Calculated properties

ordered Hf0.5Zr0.5O2 in Pc, Y_{Zr}–F_{O} pair, polar orthorhombic phase, Hf and Zr in alternate (001) planes, charge -2, on the O site with 2 Zr at 2.04 to 2.16 Å and 1 Hf at 2.13 Å, atom: Zr with 6 O at 2.10 to 2.42 Å and 1 F at 2.32 Å, 2.3 Å from the defect by PBEsol ΔSCF on r2SCAN geometries (remark: such values missed their lab check, which had only other elements; less sure, as charge may have moved towards the hole) => core-level Zr 3d binding-energy shift (relative to the perfect crystal) -1.77 eV
gaseous HfO, name: hafnium monoxide by G0W0@ωB97X-D3(BJ)//ωB97X-D3(BJ) (remark: not checked against measurements) => binding energy of occupied level 1 (counted from the highest, with levels of like energy grouped) 7.8 eV, binding energy of occupied level 2 (counted from the highest, with levels of like energy grouped) 11.6 eV, binding energy of occupied level 3 (counted from the highest, with levels of like energy grouped) 11.6 eV, binding energy of occupied level 4 (counted from the highest, with levels of like energy grouped) 26.7 eV
monoclinic HfO2(010) between Mo(110) electrodes with 5.6 more O per nm², O vacancy (1.7 Å into the monoclinic HfO2(010) from the electrode's outer plane; nearest its centre are Hf at 2.0 Å, Mo at 2.1 Å and Mo at 2.2 Å) in a stack by PBEsol on r2SCAN geometries (remark: atoms' shifts narrowly missed their lab check; one small model of the interface) => initial-state O 1s binding-energy shift caused by the defect (one atom 2.5 Å from the defect's centre) 0.17 eV, initial-state O 1s binding-energy shift caused by the defect (one atom 2.9 Å from the defect's centre) 0.02 eV, initial-state Mo 3d binding-energy shift caused by the defect (one atom 3.0 Å from the defect's centre) 0.07 eV, initial-state O 1s binding-energy shift caused by the defect (one atom 3.2 Å from the defect's centre) -0.01 eV, initial-state O 1s binding-energy shift caused by the defect (one atom 3.3 Å from the defect's centre) -0.07 eV, initial-state Mo 3d binding-energy shift caused by the defect (one atom 3.3 Å from the defect's centre) -0.04 eV
cubic diamond (C), C_{i}–Si_{C} pair, charge +1, spin 1/2, about Cs symmetry, nucleus: Si with 4 C at 1.74 to 1.78 Å, part of the defect, 2.33 Å from the atom with the most spin by r2SCAN on HSE06 geometries => net spin on the atom (in its Voronoi cell) 0.027 electrons